Computed values

* low-density amorphous structure of InGaZnO4 at 4.75 grams per cubic centimetre, O atom (bonded to 2 In and 2 Zn; to 1 In and 3 Zn without the defect; 3.02 Å from the defect) at interstitial H (charge -1; as H on metal; nearest metals Zn at 1.6 Å, Zn at 1.7 Å, Ga at 3.7 Å, In at 3.8 Å and Zn at 3.9 Å): LAK on r²SCAN geometries (remark: such values missed their lab check; a learned potential made the glass; usually not the lowest form at this charge; includes a lasting rearrangement of the glass) ¹⁷O quadrupole coupling constant (C_Q) 2.04 MHz